When Ag₂MgSiTeSe₃ (space group P1) is calculated with r2SCAN, the energy relative to the Cm order with 67% unlike pairs is -19.48 meV/atom.

We ran PBEsol on Mg2AgGaTe3Se (space group P1) and found that its energy relative to the Cm order with 67% unlike pairs is 5.691 meV/atom.

We ran HSE06 on LiCd2GaSe3S (space group Cc) and found that its energy relative to the Cm order with 67% unlike pairs is 40.56 meV/atom.

We ran PBEsol on CdAg₂SiSTe₃ (space group P1) (ordered, space group P1, 50% unlike pairs) and found that its energy relative to the Cm order with 67% unlike pairs is 3.973 meV/atom.

We ran HSE06 on Bi₃Ga₂AlCd₃Te₃ (space group Cm) (ordered, space group Cm, 56% unlike pairs) (remark: doubtful: it includes the strain energy of another functional's geometry) and found that its energy relative to the Cm order with 67% unlike pairs is -0.109 meV/atom.

When Li2HgSiSSe3 (space group P1) (P1 order with 67% unlike pairs) is calculated with HSE06, the energy relative to the Cm order with 67% unlike pairs is 1.217 meV/atom.

When SnCdAg₂STe₃ (space group Cm) (ordered, space group Cm, 50% unlike pairs) is calculated with LAK (remark: doubtful: it includes the strain energy of another functional's geometry), the energy relative to the Cm order with 67% unlike pairs is -0.669 meV/atom.

We ran PBEsol+D3 on Cs₃PSeS₂ (space group Cm) (ordered, space group Cm, 33% unlike pairs) (remark: doubtful: it includes the strain energy of another functional's geometry) and found that its energy relative to the Cm order with 67% unlike pairs is -0.455 meV/atom.

We ran r2SCAN on GaHg₂CuSe₃S (space group P1) and found that its energy relative to the Cm order with 67% unlike pairs is -15.32 meV/atom.

When Nb₂TaSe₆H₃ (space group Cc) is calculated with r2SCAN+rVV10 (remark: doubtful: it includes the strain energy of another functional's geometry), the energy relative to the Cm order with 67% unlike pairs is -0.057 meV/atom.

When HgZn₂CdSe₃Te (space group Cm) (ordered, space group Cm, 50% unlike pairs) is calculated with PET-OMat-S (machine-learned potential), the energy relative to the Cm order with 67% unlike pairs is 6.750 meV/atom.

When CdIn2SnAs3P (space group Cm) (Cm order with 50% unlike pairs) is calculated with PBEsol, the energy relative to the Cm order with 67% unlike pairs is 10.54 meV/atom.